Computed values

- NiW₂ (Fm3̄m): PBE mean atomic volume 16 Å3/atom
- CdZnO2 (P3m1): PBE E_f -1.2 eV/atom
- Al₂Cu₃ (C2/m), (001) in-plane biaxial strain of +0.5%: RPBE density of states N(E) averaged over approximately EF ± 0.2 eV 0.209 states/eV per atom, E(ε) − E(0) 0.222 meV per atom, average in-plane stress (tensile positive) 0.499 GPa
- 6H-ZnS (P63mc), started as P63mc (form 2): PBE volumetric mass density 4.008 g/cm³, mean NN distance 2.357 Å, a 3.849 Å, c-axis lattice parameter 18.88 Å, minimum nearest-neighbour distance for Zn 2.357 Å [experiment: density = 4.099 g/cm³ (6H), a = 3.82, c = 18.71 Å (6H)]